Ra2SrCl6 (space group P-62m)
functional: r²SCAN+rVV10
net magnetic moment: 0.00 μB/atom

orthorhombic RbCdSbTe3 (space group Cmc2_1, #36)
functional: r²SCAN+rVV10
net magnetic moment: 0.00 μB/atom

monoclinic CsZr(OH)5 (space group Cm, #8)
functional: DFT (r2SCAN)
net magnetic moment: 0.00 μB/atom

Sr2PbO3 (space group Cm)
functional: DFT (r2SCAN)
net magnetic moment: 0.00 μB/atom

L12 Pt3Ge (space group Pm-3m)
functional: DFT-PBEsol
net magnetic moment: 0.00 μB/atom

tetragonal CuSi2P2 (space group I4_1/amd, #141)
functional: DFT (r2SCAN)
net magnetic moment: 0.00 μB/atom

trigonal K2Pb2Ge2O7 (space group P-3, #147)
functional: DFT (r2SCAN)
net magnetic moment: 0.00 μB/atom

delta-Al(OH)3
functional: DFT (r2SCAN)
net magnetic moment: 0.00 μB/atom

monoclinic ordered Mg0.5Cd0.5S2C2N2 (space group P2_1, #4)
functional: DFT (r2SCAN)
net magnetic moment: 0.00 μB/atom

cubic K2LiAlF6
functional: r²SCAN+rVV10
net magnetic moment: 0.00 μB/atom

NaLi2As (space group Imm2)
functional: DFT (r2SCAN)
net magnetic moment: 0.00 μB/atom

LiNi2O4 (space group Imma)
functional: r²SCAN+U
net magnetic moment: 0.14 μB/atom

ThSiSe (space group I4/mmm)
functional: r²SCAN+rVV10
net magnetic moment: 0.00 μB/atom

trigonal In5N3 (space group P3m1, #156)
functional: r²SCAN+rVV10
net magnetic moment: 0.00 μB/atom

triclinic Zr2Te4O11Cl2 (space group P-1, #2)
functional: r²SCAN+rVV10
net magnetic moment: 0.00 μB/atom

monoclinic LuTaO4 (space group P2_1, #4)
functional: DFT (r2SCAN)
net magnetic moment: 0.00 μB/atom